Calculated properties

Y2MnSn2 (C2/m) | r2SCAN meta-GGA | maximum local spin magnetic moment μ_spin within a sphere: 3.87 μB
FeMo₅W₆ (P1̄) | r2SCAN meta-GGA | maximum local spin magnetic moment μ_spin within a sphere: 2.87 μB
Mn₂O₄B (P2₁/c) | r2SCAN+U | maximum local spin magnetic moment μ_spin within a sphere: 4.16 μB | energy by which the best altermagnetic configuration is favored over the best non-altermagnetic one: -20 meV per magnetic atom
NiMgKCl₆ (C2) | r2SCAN+U+rVV10 | maximum local spin magnetic moment μ_spin within a sphere: 1.19 μB
Bi₂Ru₂Y₇ (Imm2) | r2SCAN meta-GGA | maximum local spin magnetic moment μ_spin within a sphere: 0.31 μB
Li2FeSiO4 (Pnma) | r2SCAN+U | maximum local spin magnetic moment μ_spin within a sphere: 3.33 μB | energy by which the best altermagnetic configuration is favored over the best non-altermagnetic one: -6.3 meV per magnetic atom
Ru₂ZnSr₆O₁₂ (C2/m) | r2SCAN meta-GGA | maximum local spin magnetic moment μ_spin within a sphere: 1.42 μB
RuBi₂Ba₃O₉ (P3̄c1) | r2SCAN meta-GGA | maximum local spin magnetic moment μ_spin within a sphere: 1.63 μB | energy by which the best altermagnetic configuration is favored over the best non-altermagnetic one: -7.1 meV per magnetic atom
Li3CuAl2O6 (C2/m) | r2SCAN meta-GGA | maximum local spin magnetic moment μ_spin within a sphere: 1.01 μB
GaRhO4 (P21/c) | r2SCAN meta-GGA | maximum local spin magnetic moment μ_spin within a sphere: 0.58 μB | energy by which the best altermagnetic configuration is favored over the best non-altermagnetic one: -12 meV per magnetic atom
K₂Cm₂Ti₃O₁₀ (I4/mmm) | r2SCAN meta-GGA | maximum local spin magnetic moment μ_spin within a sphere: 6.56 μB
AlTiPd₂ (P4/mmm) | r2SCAN meta-GGA | maximum local spin magnetic moment μ_spin within a sphere: 0.76 μB
FeTi₅P₆O₂₄ (P1) | r2SCAN+U | maximum local spin magnetic moment μ_spin within a sphere: 3.45 μB
dhcp Y (P63/mmc) | r2SCAN meta-GGA | maximum local spin magnetic moment μ_spin within a sphere: 0.42 μB
Mn₃Zr₂Si₄ (P2₁/c) | r2SCAN meta-GGA | maximum local spin magnetic moment μ_spin within a sphere: 3.08 μB | energy by which the best altermagnetic configuration is favored over the best non-altermagnetic one: -51 meV per magnetic atom
Ti5Si3 (I4/mcm) | r2SCAN meta-GGA | maximum local spin magnetic moment μ_spin within a sphere: 0.43 μB | energy by which the best altermagnetic configuration is favored over the best non-altermagnetic one: -13 meV per magnetic atom